1. Cs$_{4}$Au$_{2}$AsP [Amm2], -2.4% uniaxial strain parallel to [100]: PBEsol CBM effective mass 0.35 m_0
2. NbPt$_{2}$Al$_{5}$ [I4/mmm]: HSE06 calculated E$_{g}$ 0.00 eV
3. delafossite ScCuO$_{2}$ [R$\bar{3}$m]: HSE06 (remark: doubtful) harmonic mean of the directional hole effective masses 3.487 m_0
4. V$_{2}$CoGa [Immm]: r²SCAN electronic DOS in a window of about ±0.2 eV centered on the Fermi energy 0.913 states/eV per atom, mean Fermi velocity ⟨v$_{F}$⟩ 2.558 10⁵ m/s